Computed values

DFT (r2SCAN) predicts that orthorhombic Er₃Ag₂Ga₉ (Immm) has a mass density of 8.62 g/cc and an electronic DOS g(EF) of 0.401 per eV per atom. DFT (r2SCAN) predicts that hexagonal Tm₂Mn₁₂InSn₁₁ (P6̄m2) has a mass density of 7.92 g/cc, an energy above the convex hull of competing phases of 4 meV atom⁻¹ and an electronic DOS g(EF) of 0.56 per eV per atom. DFT (r2SCAN) predicts that pyrochlore thulium stannate has a mass density of 8.36 g/cc and an energy above the convex hull of competing phases of -32 meV atom⁻¹. DFT (r2SCAN) gives cubic Hf₃TaN (Pm3̄m) a mass density of 13.86 g/cc, an energy above the convex hull of competing phases of 82 meV atom⁻¹, an energy of cohesion of 7.13 eV atom⁻¹ and an electronic DOS g(EF) of 0.50 per eV per atom.